hollandite-type KIr4O8 [I4/m], +2% uniaxial strain along [001], other dimensions held / MACE-MPA-0 (machine-learned potential) / energy relative to the unstrained structure 4.647 meV/atom / axial stress under uniaxial loading (tensile positive) 5.835 GPa
WCu [P4/nmm] / GGA-PBEsol / DOS near EF (about ±0.2 eV) 0.534 states/eV per atom / average vF 3.972 10⁵ m/s / energy relative to the CuPt-type phase -74.22 meV/atom
tungsten ditelluride, 2D sheet, +3% uniaxial strain along a shortest lattice vector, other dimensions held / WC / electron band mass 0.29 m_0
Zn5S4Se [R3m] / Stillinger-Weber (force field) / wavenumber of the lowest-lying optical phonon at the Brillouin zone centre (negative if imaginary) 46.75 cm^-1
Cd2Sn2GeO8 [C2/m] / BLYP / calculated electronic band gap 0.89 eV
RbCl [Pm-3m], +2.4% uniaxial strain along [110] / GGA-PBEsol / energy relative to the unstrained structure 1.143 meV/atom / axial stress under uniaxial loading (tensile positive) 0.560 GPa
Ga5P2As2Sb [R3m], -2.4% biaxial strain in the (10-10) plane / PET-MAD-S 1.6+D3(BJ) (machine-learned potential) / cell volume per atom 21.8 Å^3/atom
SiSn [R3m], -2% biaxial strain in the (0001) plane / SCAN (remark: doubtful) / electron band mass 0.23 m_0
PNb2VO10 [Pm] / r2SCAN meta-GGA (remark: doubtful) / electron band mass 4.43 m_0
tetragonal BaFe2As2 [I4/mmm], -1.2% biaxial strain in the (001) plane / GGA-PBEsol / (001) out-of-plane strain 1.683 %
Ti2N2O [Cmc21] / GGA-PBE / cell volume per atom 16.7 Å^3/atom
α-yttrium trialuminide, -3.6% biaxial strain in the (0001) plane / r2SCAN meta-GGA (remark: doubtful) / DOS near EF (about ±0.2 eV) 0.414 states/eV per atom / energy relative to the unstrained structure 27.17 meV/atom